DFT results

Mn₂BrCl₄ in Fdd2, #43 was studied in r2SCAN+U+rVV10, where its plasma frequency equals 0.93 eV, its rms Fermi velocity equals 2.28 ×10⁵ m/s, its resistivity times mean free path equals 136 ×10⁻¹⁶ Ω m², its lowest plasma frequency equals 0.41 eV, its highest plasma frequency equals 1.46 eV and its resistivity times mean free path along best axis equals 58.5 ×10⁻¹⁶ Ω m².